Simulation summary

bixbyite In2O3 in Ia-3, Pd on In's site, S6-symmetric In site, charge +1
functional: r²SCAN
Pd–O distance to the 6 nearest O neighbors: 2.04 Å
Pd–O stretching force constant for the 6 nearest O neighbors: 7.6 eV/Å²